crystal & space group & system & method & remark & result \\
\hline
Mn4Fe2Pb3Ge3 & Pmmm & 1/1 superlattice & HSE06 & doubtful: it includes the strain energy of another functional's geometry & E_f 0.33 eV atom⁻¹ \\
2H Cu3Al martensite & - & - & HSE06 & - & calculated bandgap 0.00 eV \\
HgGeBiSb & P-4 & 2/2 superlattice & SevenNet-l3i5 (machine-learned potential) & - & E_f 0.13 eV atom⁻¹ \\
Yb2PdPtSb2 & Pmn2_1 & 2/2 superlattice & SevenNet-l3i5 (machine-learned potential) & - & incompressibility 74 GPa \\
BaSrCa4SeTe5 & Cm & 1/1 superlattice & PET-OMAD-S+D3(BJ) (machine-learned potential) & - & modulus of rigidity (Hill average) 25.17 GPa; E_VRH 62.91 GPa; highest Gamma-point phonon wavenumber of the calculated cell 212.4 1/cm; Poisson's ratio (Voigt–Reuss–Hill average) 0.250; longitudinal sound speed in the polycrystalline material 3.922 km s⁻¹; shear sound speed (polycrystalline) 2.265 km s⁻¹ \\
RbAuC2 & P42/mmc & - & PET-OMAD-S (machine-learned potential) & - & atomic volume 26.2 Å³/atom \\
BaSrFeRuO6 & F-43m & 1/1 superlattice & r2SCAN & not the ground state; doubtful: two programs disagree under PBEsol & largest local magnetic moment (spin contribution) 3.995 μ_B \\
ordered Sc3Hf0.5Zr0.5 & P-1 & 2/2 superlattice & r2SCAN & doubtful: the average over energy may be far from the value at the Fermi level itself, and can even change the other way & electronic density of states near the Fermi level (within about 0.4 eV) 1.431 states/eV per atom \\